DFT results

Crystal, Symmetry, Theory, Formation enthalpy [eV per atom]
Pd4AuSb, R-3m, DFT (PBEsol), -0.04
Al3Rh, P63/mmc, SevenNet-l3i5 (machine-learned potential), -0.67
ZnNa2GeTe4, I-4, PET-OMat-S (machine-learned potential), -0.50
C4H5N3Se, P-1, HSE06+D3(BJ), 0.03
NbCuO3, R-3, DFT (r2SCAN), -2.12
Pb5Cd3O8, Cm, DFT (r2SCAN), -1.16
NbTi3SiC2, Cmcm, r2SCAN+SOC, -0.89
C6H4F4Br2N2, P-1, rVV10, -0.52
AlCoNbLi, P-43m, DFT (PBEsol), -0.16
Mg2Cd2S3Se, Pmm2, DFT (r2SCAN), -1.19
MnFe2PdCo2, P4mm, DFT (PBEsol), 0.00
SrCaSn2O6, P4/mmm, MACE-MPA-0 (machine-learned potential), -2.29